formula & symmetry & case & functional & remark & result \\
\hline
gaseous LaCl3(C2H4)⁺ & - & doublet, cation of: trichloro(ethylene)lanthanum & ωB97X-D3(BJ) & - & Hirshfeld partial charge on lanthanum 1.06 e; least positive chlorine partial atomic charge (Hirshfeld) -0.24 e; highest q_Hirshfeld among the Cl atoms -0.04 e; Hirshfeld charge on the C2H4 ligand 0.45 e; Hirshfeld atomic spin population of lanthanum 0.02; lowest integrated spin density on a single Cl atom (Hirshfeld partitioning) 0.00 \\
Ru(0001) (clean surface) & - & HfI4 adsorbed on a full inhibitor layer of ethanol (bound by EtOH → C2H5O* + ½ H2; 5.7 per nm²), lateral cell area: 1.57 nm² & r2SCAN+rVV10 & it binds more strongly between the inhibitors & shortest distance from the molecule's I to an inhibitor's H 3.17 angstrom; vertical distance of the precursor's Hf above the undisturbed layer's highest heavy atom 3.0 angstrom; net charge of the adsorbed molecule by Bader charge analysis -0.02 e \\
fluorinated wurtzite ZnO(10-10), with 11.9 F per nm² & - & ligand transfer F* + CCl4 → Cl* + CFCl3, which hands Cl to a top Zn atom (originally bonded to 4 F and 1 O), 1.34 nm² cell & r2SCAN+rVV10 & not checked against measurements; the surface is metastable, as it has a lower form & reactant adsorption energy before reaction (negative means binding) -0.52 eV; reaction energy to the adsorbed products, referenced to the separated reactants, excluding desorption -0.70 eV; ΔEr between separated reactants and separated products, surface in its lowest-lying structure found -0.84 eV \\
S–Mo pair (neutral atoms, isolated) & - & lowest-energy state found, separate α and β spatial orbitals & scalar-relativistic r2SCAN & - & mean-square total spin ⟨S²⟩ at a distance of 0.5 Å 0.00; mean-square total spin ⟨S²⟩ at a distance of 0.6 Å 2.00; mean-square total spin ⟨S²⟩ at a distance of 0.7 Å 2.01; mean-square total spin ⟨S²⟩ at a distance of 0.8 Å 2.01; mean-square total spin ⟨S²⟩ at a distance of 0.9 Å 2.01; mean-square total spin ⟨S²⟩ at a distance of 1 Å 0.00 \\
4H-SiC & P63mc & C on Si's site next to interstitial H, 4H polytype, charge 0, Cs symmetry, atom: the defect's C, with 3 C and 1 H as neighbours & r²SCAN & - & Einstein frequency along the stiffest axis (all other atoms fixed) 773 cm-1; single-atom vibrational frequency along the axis of intermediate stiffness with all other atoms frozen 768 cm-1; lowest principal Einstein frequency of the atom with the rest of the lattice held fixed 507 cm-1 \\
Si(110) covered with hydrogen except at the reacting site & - & band of the symmetric Si-Cl stretch of Cl bonded to Si (mixed with the Si-Si stretch of Si bonded to three Cl and Si; one mode per cell) at the reacting site after the step SiHCl3(g) → SiCl3* + H* (at two bonded surface atoms (bare Si and bare Si)), lateral cell size 1.3 nm² & r2SCAN+rVV10 & the product may have lower forms & harmonic frequency 526 cm-1; harmonic vibrational frequency upon H-to-D isotopic substitution 528 cm-1 \\
amorphous Al₂O₃ with 7.2 OH/nm² & - & reaction [C5H7O2]* + Ru(EtCp)2 → EtCp* + [C5H7O2]Ru(EtCp)* (Ru(EtCp)2 = bis(ethylcyclopentadienyl)ruthenium) at a full inhibitor layer of acetylacetone (enol) (bound by Hacac + OH* → C5H7O2* + H2O; 3.6 per nm²), 1.11 nm² supercell, gas pressure 10 Pa & transition-state theory on rev-vdW-DF2//r2SCAN+rVV10 & not checked against measurements; a surface atom is drawn up, over an unknown barrier; crowded by its periodic images; from a constrained structure, not a true saddle; one patch of a glass that a learned potential made; the slab has a lower form; with estimated vibrations & Arrhenius parameter Ea for the rate constant from the adsorbed state at 250 °C 4.08 eV; log10 of the first-order rate constant for reaction of the adsorbed species, in s⁻¹, at 250 °C -27.4 \\
amorphous In-Ga-Zn oxide (In:Ga:Zn = 5:1:6) & - & nearest metal to an H on metal at an O vacancy holding one H (charge -1; with two electrons trapped on metals) & LAK ΔSCF on r2SCAN geometries & not checked against measurements; a learned potential made the glass; without the cell's charged background, about 0.2 eV higher per unit of positive charge; most sites may ionize in a larger cell; some sites aren't minima in HSE06; some sites include a lasting rearrangement of the glass; most sites are probably less stable than at charge +1 & Ga 2p core-level shift (CLS) averaged over 4 Ga sites and referenced to the mean Ga binding energy in the defect-free film 0.09 eV; minimum Ga 2p core-level binding-energy shift over 4 Ga sites (relative to the Ga mean in the defect-free film) -0.18 eV; Ga 2p chemical shift with respect to the average Ga 2p binding energy in the defect-free film, highest of 4 sites where that atom is gallium 0.54 eV \\
wurtzite AlN with Mg on 4.17% of the cation sites and Si on 4.17% of the cation sites & - & stress-free, one quasi-random Al44Mg2Si2N48 cell & HSE06 & - & longitudinal acoustic velocity along c (open circuit) 11.10 km/s \\
adsorbate-free W(100) & - & one impact of a neutral 15 eV He atom, incident along the normal, on a line that passes 0.93 Å from W at the top and 1.44 Å from W 1.5 Å below the top, slab at 0 K, at the moment of the greatest force on the projectile & RPBE on r2SCAN geometries & not checked against measurements; one trajectory, not a mean & system potential energy measured from that of the unperturbed target and the free projectile 11.16 eV \\
fourth transition state in the aqueous cleavage of the Si-O bond of SiF3-OSi(OH)3 (a cluster model of SiO2) by HF with H3PO4 & - & 3 further explicit waters, etchant at 1 mol/L, its parts already together, associative path; at this point: H transfer & B3LYP-D4/C-PCM & - & internuclear distance of the scissile Si–O bond to the leaving group 1.930 angstrom; magnitude of the imaginary vibrational frequency 187 cm-1 \\
AsB & No. 216 & Frank partial at the edge of an interstitial-type faulted loop, Burgers vector 1/3⟨111⟩, line along ⟨110⟩, fault plane (111), core structure: 5/7 ring, with every atom fourfold, dipole array with cores 17 Å apart & HSE06 on r2SCAN geometries & not checked against measurements; the cell has little or no gap, so it may not be converged; an electronic state is unsure & average line energy of the As- and B-terminated dislocation cores, sum of core, elastic strain and fault terms 2.006 eV/Å \\
amorphous InGaZnO4 (cooled at 3 K/ps) & - & O atom (bonded to 3 In and 1 Ga; 2.61 Å from the defect) at interstitial H (charge -1; as a hydroxyl; nearest metals In at 2.5 Å, Zn at 2.6 Å, In at 2.6 Å, Ga at 2.8 Å and Zn at 2.8 Å) & HSE06 on r2SCAN geometries & such values missed their lab check; a learned potential made the glass; it may ionize in a larger cell; metals trap two of the electrons, and in HSE06 such forms are almost never as stable as charge +1 & ¹⁷O quadrupolar coupling constant C_Q -1.90 MHz \\
amorphous Si3N4 with 4.3 NH2 and 4.3 NH per nm² & - & Cl atom (bonded to Si; Cl-Si 2.20 Å; one of 2 alike) of intact adsorbed Si2Cl6, coverage 0.86 per nm² & PBEsol ΔSCF on r2SCAN+rVV10 geometries & its lab check passed, but had no case like this; one small patch, and a learned potential made the glass; the surface is metastable, as it has a lower form & Cl 2p3/2 XPS peak position on a binding-energy scale zeroed at the adsorbate-free surface's vacuum level and calibrated with one measured line 202.61 eV \\
the gas-phase dissociation GeCl2(NHMe2)⁺ → GeCl2 + HNMe2⁺ & - & - & ωB97M-V//ωB97X-D3(BJ) & not checked against measurements & ΔE of dissociation at 0 K 0.97 eV \\
Cu & No. 225 & vacancy-assisted tungsten migration, replacing copper, with a copper-site vacancy as its partner & r²SCAN & - & QB(W, TS) from Bader charge analysis 0.64 e; m_W at the TS 0.51 Bohr magnetons; defect relaxation volume in the saddle-point configuration 1.0 Å3; closest W-Cu contact in the saddle-point configuration 2.42 angstrom \\
IrLiSn₄ & No. 140 & at the r2SCAN equilibrium geometry & r2SCAN + Boltzmann transport with a constant mean free path & this method missed its lab check; the mean Hall coefficient's sign depends on the scattering that is assumed; the bands' parts of the mean Hall coefficient nearly cancel, so unequal scattering could change even its sign; so anisotropic that a polycrystal's value can lie far from the mean & ordinary Hall effect (OHE) coefficient in a weak a-axis magnetic field at 295 K (negative for electrons) -9.16 ×10⁻¹⁰ m³/C; low-field ordinary Hall coefficient RH at 295 K for B ∥ c -20.4 ×10⁻¹⁰ m³/C; ordinary RH at 295 K (low-field limit, directional average, negative if electron-like) -12.9 ×10⁻¹⁰ m³/C \\
gas-phase dissociative ionization e⁻ + PH(tBu) → P(tBu) + H⁺ + 2 e⁻ & - & - & PBE0-D3(BJ)//ωB97X-D3(BJ) & not checked against measurements & reaction threshold energy from thermochemistry at 0 K 16.78 eV \\
orthorhombic antipolar Hf₀.₅Zr₀.₅O₂ (space group No. 61, Pbca) containing strontium on 9.38% of its cation sites and charge-balancing oxygen vacancies on 4.69% of its O sites & - & fully relaxed Zr₁₅Hf₁₄Sr₃O₆₁ supercell, one special quasi-random structure & HSE06 on r2SCAN+rVV10 geometries & not checked against measurements & theoretical band gap (counting any defect levels) 5.50 eV \\
aqueous oxidation of the Si-Si bond of SiH2(SiH3)-SiH3 (a cluster model of silicon) by H2O2 with H3O⁺ & - & one-step oxidation mechanism, with 3 additional explicit waters, etchant as a preformed complex at 1 M & ωB97M-V/SMD//B3LYP-D4 & this method missed its lab check; probably too high, as this functional overestimates saddles with a long O-O bond & largest free energy barrier at 25 °C measured from the reactants or any preceding minimum 140.3 kJ/mol; log10 of the reaction rate per bond in 1/s from the Eyring equation at 25 °C with the preassociated etchant complex at 1 M -11.8 \\
Mg–Zn pair (neutral atoms, isolated) & - & lowest state found, V(r)/(Z_1Z_2e²/4πε_0r) & scalar-relativistic r2SCAN & not checked against measurements & φ(r = 3 Å) -3.99e-05 \\
amorphous gallium zinc oxide with an atomic Ga:Zn ratio of 5:1 & - & O atom (bonded to 2 Ga and 2 Zn; 2.45 Å from the defect) at an O vacancy (charge +2; the missing O was bonded to 4 Ga; nearest metals Ga at 1.9 Å, Ga at 2.1 Å, Ga at 2.2 Å, Ga at 2.4 Å and Ga at 3.6 Å) & LAK on r2SCAN geometries & such values missed their lab check; a learned potential made the glass & ¹⁷O quadrupolar coupling constant C_Q 3.63 MHz \\
α-cristobalite SiO2(101) with 4.9 single silanols per nm² & - & reaction O-SiH2(NHtBu)* + NH3 → O-SiH2(NH2)* + tBuNH2 (co-reactant's ligand exchange; following O-H* + SiH2(NHtBu)2 → O-SiH2(NHtBu)* + tBuNH2; the grafted Si is bonded to one O of the surface), 1.63 nm² cell & ωB97M-V//r2SCAN+rVV10 with a CCSD(T) cluster correction & not checked against measurements; the by-product is still bonded & reaction energy to the adsorbed product state, referenced to the separated reactants, before desorption 0.08 eV; energy needed to release the adsorbed product into the gas phase 0.36 eV \\
gas-phase ion-pair formation e⁻ + Ir(hfac)(C2H4) → Ir(C2H4)⁺ + hfac⁻ + e⁻ & - & hfac: hexafluoroacetylacetonato & B2GP-PLYP-D3(BJ)//ωB97X-D3(BJ) & not checked against measurements & reaction threshold energy from thermochemistry at 0 K 7.60 eV \\
Y on Al's site in a stack of amorphous Al2O3 between TiN(001) electrodes with 5.2 more O per nm² & - & 3.6 Å from the electrode's outer plane at interface 1, in the amorphous Al2O3, at a site bonded to 1 N + 5 O, 8.6×10¹³ per cm² & r²SCAN & one site in one model; the defect moves or rebonds away from this site; includes a wider rearrangement of the stack; another form of the defect shifts it differently; only its sign was checked against measurements & electron Schottky barrier shift (positive if the effective work function rises) -0.99 eV \\
vapor-phase conversion of Al(CH₃)₂Cl and Si₂H₆ into AlH(CH₃)Cl and CH₃SiH₂SiH₃ by exchange of ligands & - & - & r2SCAN-D4//ωB97X-D3(BJ) & not checked against measurements & ΔrH(298 K) 10.7 kJ/mol \\
the gas-phase reaction LaCp2(NHtBu) → LaCp2 + NHtBu & - & - & a collision-limit estimate on r2SCAN-D4//PBE0-D3(BJ) & not checked against measurements & log10 of an upper bound on the high-pressure rate constant in s⁻¹ at 200 °C -18.9; log10 of an upper bound on the high-pressure rate constant in s⁻¹ at 300 °C -12.2; log10 of an upper bound on the high-pressure rate constant in s⁻¹ at 400 °C -7.5 \\
titanium-doped HfO₂, monoclinic P21/c polymorph, 12.5% cation-site doping & - & fully relaxed Hf₂₈Ti₄O₆₄ supercell, one special quasi-random structure & HSE06 on r2SCAN+rVV10 geometries & not checked against measurements & ΔE vs. Pca2_1 -75.7 meV per formula unit \\
N3≡Ga• dangling bond near the SiO₂/GaN polar-face interfaces & - & 0.7 Å from the SiO₂/Ga-face GaN(0001) interface (interface 1), on the GaN side & HSE06 & one site in one model; shallow levels aren't counted & thermodynamically stable charge state for EF at the GaN valence band maximum 1 e; most stable defect charge when the Fermi energy is at the bottom of the GaN conduction band 0.00 e \\
HCOOH* + Cl* → HCOO* + HCl* on Mo(110) predosed to 5.3 Cl per nm² & - & simulation cell of 1.12 nm² in the surface plane & optB88-vdW//rev-vdW-DF2 & the same calculation in rev-vdW-DF2 missed its lab check on clean surfaces' barriers; an adsorbed state may be short-lived; the layer rearranges into a higher form than its reference, and a lower one may exist; only an estimate, as no saddle converged & activation energy of the reverse reaction from the separately adsorbed products 0.38 eV \\
gas-phase dissociation GeH3(OSiMe3)⁺ → GeH2(OSiMe3) + H⁺ & - & - & ωB97M-V//ωB97X-D3(BJ) & not checked against measurements & ΔE of dissociation at 0 K 7.89 eV \\
GaN & - & tantalum at an interstitial site (Taᵢ), most stable geometry for each charge state & HSE06 & the same atoms are lower as another defect; not checked against measurements & ΔEf (q = +3, EF = E_VBM) at a hydrostatic volume change ΔV/V0 = -1.5% 421 meV; ΔEf (q = +3, EF = E_VBM) at a hydrostatic volume change ΔV/V0 = +1.5% -410 meV; formation enthalpy change of the defect in charge state +3 with -2% equibiaxial strain in the (001) plane, Fermi energy at the valence-band edge 1119 meV; formation enthalpy change of the defect in charge state +3 with +2% equibiaxial strain in the (001) plane, Fermi energy at the valence-band edge -671 meV; strain-induced shift in formation energy for the lowest-energy defect orientation, uniaxial stress along [100], -1% strain, q = +3, EF = E_VBM 294 meV; strain-induced shift in formation energy for the lowest-energy defect orientation, uniaxial stress along [100], +1% strain, q = +3, EF = E_VBM -98 meV \\